DFT results

We ran DFT-r2SCAN on tetragonal CePtN (No. 129) and found that its D_calc is 10.60 g/cm3, its atomisation energy per atom is 6.03 eV per atom and its electronic DOS g(E_F) is 0.267 per eV per atom.